r²SCAN ΔSCF on r²SCAN+rVV10 geometries predicts that a surface Zr atom (bonded to 6 O, and to Cl of the adsorbate; 1.3 Å below the adsorbate-free surface's top heavy atom; one of 4 alike) beside reacted SiHCl3 (split into Cl2HSi (on O and Zr) and Cl (on Zr)) on clean ($\bar{1}$11) face of ZrO$_{2}$ in the monoclinic phase (θ = 0.75 nm⁻²) (remark: its lab check passed, but had no case like this; other products may be lower; less sure for a transition metal in a compound) has a ΔBE(Zr 3d5/2) vs. the substrate peak of 0.09 eV, an initial-state part of BE(Zr 3d5/2) − BE(substrate Zr 3d5/2) of 0.08 eV and a Zr 3d5/2 XPS shift due to final-state effects, measured from the substrate's own peak of 0.01 eV.